DFT results

crystal, system, functional, remark, minimum C-Mo distance [angstrom], Bader-analysis charge state of the carbon solute (negative = electrons gained) [e], C solute Voronoi volume [Å3]
bcc Mo with interstitial C at its asymmetric 48.9° Σ51 grain boundary (1 -4 0)/(-10 -2 7), "site 37 of 123, sorted from most to least stable with an ML potential, 0.81 solute atoms nm⁻²", r2SCAN, the solute changed the boundary's structure, 2.08, -1.54, 10.2